First-principles data

## Al<sub>2</sub>MgSr (Cmcm)
r²SCAN results
plasma frequency: 3.66 eV
RMS Fermi velocity: 5.75 ×10⁵ m/s
resistivity–mean free path product (ρλ): 22.1 ×10⁻¹⁶ Ω m²
minimum unscreened plasma frequency: 3.45 eV
ω<sub>p</sub>,max: 3.81 eV
ρλ product along the best axis: 21.1 ×10⁻¹⁶ Ω m²

## NbW6Mo (Cmmm)
r²SCAN results
plasma frequency: 7.07 eV
RMS Fermi velocity: 9.08 ×10⁵ m/s
resistivity–mean free path product (ρλ): 9.51 ×10⁻¹⁶ Ω m²
minimum unscreened plasma frequency: 7.06 eV
ω<sub>p</sub>,max: 7.08 eV
ρλ product along the best axis: 9.20 ×10⁻¹⁶ Ω m²

## AuScGe (P-6m2)
r²SCAN results
plasma frequency: 1.46 eV
RMS Fermi velocity: 3.67 ×10⁵ m/s
resistivity–mean free path product (ρλ): 116 ×10⁻¹⁶ Ω m²
minimum unscreened plasma frequency: 1.10 eV
ω<sub>p</sub>,max: 1.62 eV
ρλ product along the best axis: 110 ×10⁻¹⁶ Ω m²

## BiSn (Fmmm)
r²SCAN+rVV10 results
plasma frequency: 7.22 eV
RMS Fermi velocity: 11.4 ×10⁵ m/s
resistivity–mean free path product (ρλ): 11.4 ×10⁻¹⁶ Ω m²
minimum unscreened plasma frequency: 6.29 eV
ω<sub>p</sub>,max: 7.93 eV
ρλ product along the best axis: 9.53 ×10⁻¹⁶ Ω m²

## Sn<sub>2</sub>HfCuS<sub>5</sub> (Cmc2<sub>1</sub>)
r²SCAN results
plasma frequency: 1.54 eV
RMS Fermi velocity: 2.09 ×10⁵ m/s
resistivity–mean free path product (ρλ): 48.0 ×10⁻¹⁶ Ω m²
minimum unscreened plasma frequency: 0.88 eV
ω<sub>p</sub>,max: 2.30 eV
ρλ product along the best axis: 23.6 ×10⁻¹⁶ Ω m²

## In<sub>2</sub>Pd<sub>3</sub>Ti (P4/mmm)
r²SCAN results
plasma frequency: 4.34 eV
RMS Fermi velocity: 6.38 ×10⁵ m/s
resistivity–mean free path product (ρλ): 17.3 ×10⁻¹⁶ Ω m²
minimum unscreened plasma frequency: 2.35 eV
ω<sub>p</sub>,max: 5.04 eV
ρλ product along the best axis: 12.8 ×10⁻¹⁶ Ω m²

## Pd<sub>2</sub>SrAs<sub>2</sub> (I4/mmm)
r²SCAN results
plasma frequency: 4.85 eV
RMS Fermi velocity: 6.98 ×10⁵ m/s
resistivity–mean free path product (ρλ): 14.8 ×10⁻¹⁶ Ω m²
minimum unscreened plasma frequency: 4.38 eV
ω<sub>p</sub>,max: 5.67 eV
ρλ product along the best axis: 11.4 ×10⁻¹⁶ Ω m²

## Rb3NaMn2Br9 (P-3m1)
r²SCAN+U+rVV10 results
plasma frequency: 0.87 eV
RMS Fermi velocity: 2.73 ×10⁵ m/s
resistivity–mean free path product (ρλ): 182 ×10⁻¹⁶ Ω m²
minimum unscreened plasma frequency: 0.55 eV
ω<sub>p</sub>,max: 0.99 eV
ρλ product along the best axis: 143 ×10⁻¹⁶ Ω m²

## AuGd (Cmcm)
r²SCAN results
plasma frequency: 3.58 eV
RMS Fermi velocity: 4.42 ×10⁵ m/s
resistivity–mean free path product (ρλ): 17.7 ×10⁻¹⁶ Ω m²
minimum unscreened plasma frequency: 3.42 eV
ω<sub>p</sub>,max: 3.77 eV
ρλ product along the best axis: 15.2 ×10⁻¹⁶ Ω m²

## La2Co3CuAs4 (P-4m2)
r²SCAN results
plasma frequency: 3.30 eV
RMS Fermi velocity: 4.69 ×10⁵ m/s
resistivity–mean free path product (ρλ): 22.2 ×10⁻¹⁶ Ω m²
minimum unscreened plasma frequency: 1.52 eV
ω<sub>p</sub>,max: 3.90 eV
ρλ product along the best axis: 15.9 ×10⁻¹⁶ Ω m²

## AlAg<sub>2</sub>Mg<sub>2</sub> (Immm)
r²SCAN results
plasma frequency: 6.53 eV
RMS Fermi velocity: 10.5 ×10⁵ m/s
resistivity–mean free path product (ρλ): 12.9 ×10⁻¹⁶ Ω m²
minimum unscreened plasma frequency: 5.13 eV
ω<sub>p</sub>,max: 7.97 eV
ρλ product along the best axis: 9.27 ×10⁻¹⁶ Ω m²

## GaMn<sub>2</sub>C (R-3m)
r²SCAN results
plasma frequency: 2.49 eV
RMS Fermi velocity: 3.19 ×10⁵ m/s
resistivity–mean free path product (ρλ): 28.5 ×10⁻¹⁶ Ω m²
minimum unscreened plasma frequency: 1.78 eV
ω<sub>p</sub>,max: 2.77 eV
ρλ product along the best axis: 25.5 ×10⁻¹⁶ Ω m²

## Ga<sub>2</sub>Cu<sub>4</sub>Li<sub>3</sub> (P-3m1)
r²SCAN results
plasma frequency: 7.45 eV
RMS Fermi velocity: 9.85 ×10⁵ m/s
resistivity–mean free path product (ρλ): 8.99 ×10⁻¹⁶ Ω m²
minimum unscreened plasma frequency: 6.13 eV
ω<sub>p</sub>,max: 8.03 eV
ρλ product along the best axis: 7.83 ×10⁻¹⁶ Ω m²

## Ga<sub>3</sub>Au<sub>4</sub>Y<sub>2</sub>Ge (P-4m2)
r²SCAN results
plasma frequency: 5.52 eV
RMS Fermi velocity: 7.46 ×10⁵ m/s
resistivity–mean free path product (ρλ): 12.7 ×10⁻¹⁶ Ω m²
minimum unscreened plasma frequency: 5.07 eV
ω<sub>p</sub>,max: 5.74 eV
ρλ product along the best axis: 11.8 ×10⁻¹⁶ Ω m²

## Ni2NbSn (Fm-3m)
r²SCAN results
plasma frequency: 4.44 eV
RMS Fermi velocity: 4.65 ×10⁵ m/s
resistivity–mean free path product (ρλ): 11.9 ×10⁻¹⁶ Ω m²

## Ti2Nb3Ru (P63/mmc)
r²SCAN results
plasma frequency: 3.11 eV
RMS Fermi velocity: 3.52 ×10⁵ m/s
resistivity–mean free path product (ρλ): 19.2 ×10⁻¹⁶ Ω m²
minimum unscreened plasma frequency: 2.33 eV
ω<sub>p</sub>,max: 3.44 eV
ρλ product along the best axis: 16.5 ×10⁻¹⁶ Ω m²

## Sc5MgAs6 (C2/m)
r²SCAN results
plasma frequency: 2.91 eV
RMS Fermi velocity: 5.77 ×10⁵ m/s
resistivity–mean free path product (ρλ): 35.0 ×10⁻¹⁶ Ω m²
minimum unscreened plasma frequency: 2.87 eV
ω<sub>p</sub>,max: 2.95 eV
ρλ product along the best axis: 34.7 ×10⁻¹⁶ Ω m²

## Mo2Rh3Pt3 (Pm)
r²SCAN results
plasma frequency: 3.38 eV
RMS Fermi velocity: 2.21 ×10⁵ m/s
resistivity–mean free path product (ρλ): 11.2 ×10⁻¹⁶ Ω m²
minimum unscreened plasma frequency: 3.04 eV
ω<sub>p</sub>,max: 3.60 eV
ρλ product along the best axis: 10.4 ×10⁻¹⁶ Ω m²

## NbBa<sub>2</sub>S<sub>4</sub> (I4/mmm)
r²SCAN+rVV10 results
plasma frequency: 2.46 eV
RMS Fermi velocity: 4.73 ×10⁵ m/s
resistivity–mean free path product (ρλ): 41.5 ×10⁻¹⁶ Ω m²
minimum unscreened plasma frequency: 0.17 eV
ω<sub>p</sub>,max: 3.01 eV
ρλ product along the best axis: 27.7 ×10⁻¹⁶ Ω m²

## Pd<sub>13</sub>Sb<sub>2</sub> (P-1)
r²SCAN results
plasma frequency: 3.69 eV
RMS Fermi velocity: 3.76 ×10⁵ m/s
resistivity–mean free path product (ρλ): 14.7 ×10⁻¹⁶ Ω m²
minimum unscreened plasma frequency: 3.31 eV
ω<sub>p</sub>,max: 3.96 eV
ρλ product along the best axis: 13.0 ×10⁻¹⁶ Ω m²

## Pd<sub>2</sub>CuTe<sub>4</sub> (C2/m)
r²SCAN results
plasma frequency: 5.06 eV
RMS Fermi velocity: 6.28 ×10⁵ m/s
resistivity–mean free path product (ρλ): 13.0 ×10⁻¹⁶ Ω m²
minimum unscreened plasma frequency: 4.78 eV
ω<sub>p</sub>,max: 5.42 eV
ρλ product along the best axis: 11.5 ×10⁻¹⁶ Ω m²

## Cu<sub>4</sub>Y<sub>2</sub>LaGe<sub>4</sub> (Immm)
r²SCAN results
plasma frequency: 2.98 eV
RMS Fermi velocity: 5.42 ×10⁵ m/s
resistivity–mean free path product (ρλ): 31.7 ×10⁻¹⁶ Ω m²
minimum unscreened plasma frequency: 2.49 eV
ω<sub>p</sub>,max: 3.56 eV
ρλ product along the best axis: 24.3 ×10⁻¹⁶ Ω m²

## Ti5RhGa6 (Immm)
r²SCAN results
plasma frequency: 2.96 eV
RMS Fermi velocity: 2.74 ×10⁵ m/s
resistivity–mean free path product (ρλ): 16.5 ×10⁻¹⁶ Ω m²
minimum unscreened plasma frequency: 2.71 eV
ω<sub>p</sub>,max: 3.32 eV
ρλ product along the best axis: 13.1 ×10⁻¹⁶ Ω m²

## GaRuMo<sub>6</sub> (Pm-3)
r²SCAN results
plasma frequency: 3.52 eV
RMS Fermi velocity: 2.60 ×10⁵ m/s
resistivity–mean free path product (ρλ): 11.9 ×10⁻¹⁶ Ω m²
spin polarization P of the electric current: 6 %